DFT results

| compound | system | theory | lattice thermal conductivity in its best direction at 300 K by the Boltzmann equation in r2SCAN [W/(m K)] | lattice thermal conductivity in r2SCAN at 300 K in the worst direction [W/(m K)] | ratio of the lattice thermal conductivity in r2SCAN at 300 K in the best direction to that in the worst | mean lattice thermal conductivity with one isotope of each element at 300 K by the Boltzmann equation in r2SCAN [W/(m K)] | mean width of the phonons, as a share of their frequency, in r2SCAN at 300 K [%] | share of the heat-carrying phonons' scattering that is by four-phonon collisions at 300 K by the Boltzmann equation in r2SCAN [%] |
|---|---|---|---|---|---|---|---|---|
| rocksaline MgWN<sub>2</sub> | temperature: 300 | r²SCAN | 96.95 | 40.33 | 2.4 | 89.82 | 0.4 | 3 |